Calculations on NaCd2Zn2P3 (space group R-3m) with r2SCAN meta-GGA yield an isochoric specific heat capacity (298 K) of 0.394 J/g·K. With r2SCAN meta-GGA, we obtain for CsSi(P₂O₇)F (space group P2₁, No. 4) an isochoric specific heat capacity (298 K) of 0.532 J/g·K. With r2SCAN meta-GGA, we obtain for Cu2MoO5 (space group C2/m) an isochoric specific heat capacity (298 K) of 0.505 J/g·K. Calculations on LuBi₂O₄Cl (space group P4/mmm, No. 123) with r2SCAN meta-GGA yield an isochoric specific heat capacity (298 K) of 0.245 J/g·K. With r2SCAN meta-GGA, we obtain for lithium bismuth rhodium oxide (Li₄BiRhO₆) (space group C2, No. 5) an isochoric specific heat capacity (298 K) of 0.541 J/g·K. With r²SCAN+rVV10, we obtain for kalicinite (KHCO₃) an isochoric specific heat capacity (298 K) of 0.849 J/g·K. Calculations on strontium scandium sulfide (SrSc₂S₄) (space group Pnma, No. 62) with r2SCAN meta-GGA yield an isochoric specific heat capacity (298 K) of 0.520 J/g·K. Calculations on silver aluminum sulfide (AgAl₅S₈) (space group F-43m, No. 216) with r2SCAN meta-GGA yield an isochoric specific heat capacity (298 K) of 0.603 J/g·K.